Simulation summary

At the SOGGA level, the neutral O interstitial in In<sub>3</sub>Ga<sub>2</sub>Sb<sub>5</sub> (No. 8) (30 atoms per supercell) shows a theoretical gap between filled and empty levels of 0.018 eV.